Q: What does r2SCAN meta-GGA give for a Ga atom (bonded to 4 O; 3.96 Å from the defect) at an O vacancy (charge 0; the missing O was bonded to 2 In and 1 Ga; nearest metals Ga at 1.4 Å, In at 1.7 Å, In at 2.3 Å, Ga at 3.3 Å and Zn at 3.8 Å) in InGaZnO$_4$ (amorphous, low density, 4.75 g/cm³) (remark: not checked against measurements; a learned potential made the glass; with the core hole its sign may differ)?
A: The Ga 1s XPS binding energy shift (initial-state approximation) referenced to the mean of all Ga sites in the defect-free film is 0.23 eV and the initial-state contribution to the Ga 1s binding energy shift, referenced to the same atom with no defect present is 0.03 eV.